{"compound": "thermal atomic layer deposition of HfN from HfI4 followed by N2H4 on the mixed Hf/N-terminated HfN(100) surface", "system": "doses: 10 Pa for 2 s then 100 Pa for 10 s, with 5 s purges", "method": "a mean-field microkinetic model on rev-vdW-DF2 (worse than guessing on published processes)", "remark": "this model missed its lab check; the model lacks some of a nitride's states, so a lack of growth may be false; saturation is unsure, as dense layers rebuild the surface; no growth of HfN; that may be false, as this functional puts deposition too far uphill", "net number of Hf atoms deposited per unit area per cycle at 400 °C [atoms/nm²]": 0.012, "net number of N atoms deposited per unit area per cycle at 400 °C [atoms/nm²]": 0.015}
{"compound": "thermal ALD of HfSi on Si-terminated HfSi(210) (axes b < c < a) from Hf(N(CH3)2)3Cp, then SiH3N(CH3)2", "system": "doses: 10 Pa for 2 s then 100 Pa for 10 s, with 5 s purges", "method": "a mean-field microkinetic model on r2SCAN+rVV10//rev-vdW-DF2 (worse than guessing on published processes)", "remark": "this model missed its lab check; the model has no sink for the precursor's carbon, so any that stays limits growth; no growth of HfSi, with solid Si3N4 favoured; that may be false, as this functional puts deposition too far uphill", "net number of Hf atoms deposited per unit area per cycle at 200 °C [atoms/nm²]": 0.00, "net number of Si atoms deposited per unit area per cycle at 200 °C [atoms/nm²]": 0.00, "net number of Hf atoms deposited per unit area per cycle at 300 °C [atoms/nm²]": 0.00, "net number of Si atoms deposited per unit area per cycle at 300 °C [atoms/nm²]": 0.00}